Q: What does r2SCAN meta-GGA give for W substituting for Cu in CuO (P42/mmc) (1 in 16)?
A: The substitution energy is -0.44 eV.

Q: What does vdW-DF-cx give for platinum on the palladium site in CaPd2Zn2 (P4/mbm) (on 1 of 12 sublattice sites) (remark: doubtful: it includes the strain energy of another functional's geometry)?
A: The substitution energy is -0.37 eV.

Q: What does r2SCAN+D3(BJ) give for chlorine on the tellurium site (site 4 of 4) in HfSnS2Te2 (P3m1) (on 1 of 12 sublattice sites)?
A: The substitution energy is -1.27 eV.

Q: What does HSE06 hybrid DFT give for manganese on the niobium site in NbPdCu4 (F-43m) (on 1 of 4 sublattice sites) (remark: doubtful: it includes the strain energy of another functional's geometry)?
A: The substitution energy is -0.68 eV.

Q: What does r2SCAN meta-GGA give for phosphorus on the germanium site (site 4 of 12) in SnGe3 (Cm) (on 1 of 36 sublattice sites)?
A: The substitution energy is 0.66 eV.

Task: estimate the rev-vdW-DF2 result for germanium on the aluminum site in Ir3RhAl4 (I4/mmm) (on 1 of 16 sublattice sites) (remark: doubtful: it includes the strain energy of another functional's geometry).
Answer: substitution energy 2.57 eV

Q: What does PET-OMat-S (machine-learned potential) give for tellurium on the selenium site in Bi4SeS (P-3m1) (on 1 of 6 sublattice sites)?
A: The substitution energy is 0.20 eV.

Q: What does HSE06 hybrid DFT give for Zn substituting for Al (next to 6 Al and 6 Ga) in Ga2Al3 (R-3m) (1 in 21)?
A: The substitution energy is 0.07 eV.

Task: estimate the GGA-PBEsol result for silver on the germanium site in α-cristobalite germanium dioxide (on 1 of 8 sublattice sites).
Answer: substitution energy 7.51 eV

Task: estimate the OFR2 result for bismuth on the antimony site in In3AlP3Sb (Pm) (on 1 of 4 sublattice sites) (remark: doubtful: it includes the strain energy of another functional's geometry).
Answer: substitution energy 0.55 eV

Task: estimate the optB88-vdW result for iridium on the nickel site in B2 nickel monoaluminide (on 1 of 16 sublattice sites) (remark: doubtful: it includes the strain energy of another functional's geometry).
Answer: substitution energy -0.50 eV

Task: estimate the GAM result for Pb substituting for Ag (12-fold site) in YAg8Al4 (C2/m) (1 in 16) (remark: doubtful: it includes the strain energy of another functional's geometry).
Answer: substitution energy 1.25 eV

Q: What does HSE06 hybrid DFT give for silicon on the tin site in SnGeS2Se2 (P21/m) (on 1 of 4 sublattice sites) (remark: doubtful: it includes the strain energy of another functional's geometry)?
A: The substitution energy is -0.05 eV.

Q: What does optB88-vdW give for titanium on the vanadium site in NiV2S4 (P-1) (on 1 of 10 sublattice sites) (remark: doubtful: it includes the strain energy of another functional's geometry)?
A: The substitution energy is -1.04 eV.

Q: What does OFR2 give for Ga substituting for Si in Co2HfSi2 (I4/mmm) (1 in 10) (remark: doubtful: it includes the strain energy of another functional's geometry)?
A: The substitution energy is 1.11 eV.

Q: What does HSE06 hybrid DFT give for germanium on the aluminum site (4-fold site) in brownmillerite-type dicalcium aluminate (on 1 of 8 sublattice sites)?
A: The substitution energy is 5.39 eV.